Computed values

* third transition state in the aqueous cleavage of the Zn-O bond of Zn(OH)(H2O)2-OIn(OH)2(H2O) (a cluster model of an oxide of In, Ga, Zn or Sn, such as IGZO or ITO) by HF2⁻, 3 further explicit waters, etchant at 1 mol/L, a path on which the metal first binds the new group; at this point: Zn-O breaks: ωB97M-V/SMD//B3LYP-D4 central Zn atomic charge (IAO) 1.59 e, q_IAO(leaving O) -0.94 e